Calculated properties

4H-SiC, nickel at the carbon position, 4H polytype, quasi-cubic (k) C site, charge +2, Ni relaxed off the site, like an interstitial beside a vacancy; DFT-r2SCAN; interatomic distance from Ni to each of its 2 nearest Si among the neighbours of Ni and of its original site 2.12 Å; Ni–Si stretching force constant for the 2 nearest Si atoms among the neighbors of Ni and of its initial site 11.0 eV/Å²; 3rd shortest Ni–Si distance, counting neighbors of Ni and of its unrelaxed position 2.13 Å; k_stretch(Ni–Si) for the 3rd closest Si to Ni among those adjacent to it or to its initial site 10.1 eV/Å²; interatomic distance from Ni to each of its 3 nearest C among the neighbours of Ni and of its original site 2.15 Å; Ni–C stretching force constant for the 3 nearest C atoms among the neighbors of Ni and of its initial site 3.6 eV/Å²
diamond cubic Si [Fd-3m, No. 227], nickel interstitial, neutral; DFT-PBEsol; separation between the nickel atom and each of its 3 nearest silicon atoms 2.30 Å; 4th to 6th shortest Ni–Si interatomic distance 2.39 Å; separation between nickel and its 7th closest neighboring silicon atom 3.00 Å